Q: What does vdW-DF3-opt2 give for the (100) surface of NbCoGe (space group Pnma) (9.4 Å film) (remark: doubtful: it includes the strain energy of another functional's geometry)?
A: The surface energy is 2.9 J/m².

Q: What does TASK give for Y₄AlS₆ (space group C2, monoclinic)?
A: The density of states within about 0.4 eV of the Fermi level is 0.385 states/eV per atom.

Task: estimate the DFT (r2SCAN) result for Cr substituting for Ni (site 1 of 3) in Mg3Ni5O8 (space group R-3m) (1 in 10) (remark: not the ground state).
Answer: substitution energy -1.3 eV

Task: estimate the hybrid DFT (HSE06) result for a (001) slab of LiYbO₂ (approximately 7 Å thick).
Answer: calculated band gap 0.0 eV